Calculated properties

| Compound | System | Theory | Total dipole moment [D] | Energy of the highest occupied molecular orbital [eV] | Computed HOMO-LUMO energy gap [eV] | Zero-point vibrational correction [kJ mol⁻¹] | S°(298 K) [J/(mol K)] | Harmonic wavenumber of the most intense infrared absorption [cm⁻¹] |
|---|---|---|---|---|---|---|---|---|
| gaseous LaCp3(NCMe) | NCMe: acetonitrile | PBE0-D3(BJ) | 7.42 | -5.46 | 4.62 | 779.4 | 612 | 774 |
| gaseous MgCp(SiH3) | - | PBE0-D3(BJ) | 1.95 | -6.88 | 6.34 | 282.7 | 359 | 804 |